{"compound": "La₈Sb₂Te₄SeS", "space_group": "C2/m, no. 12", "method": "HSE06", "remark": "doubtful: it includes the strain energy of another functional's geometry", "energy of mixing from La4SbTe2Se and La4SbTe2S in the P2/m structure [meV/atom]": 0.334}